DFT results

ferberite (FeWO4) (space group P2/c), (001) surface, 9.8 Å film | r²SCAN+rVV10 | electron affinity χ 5.26 eV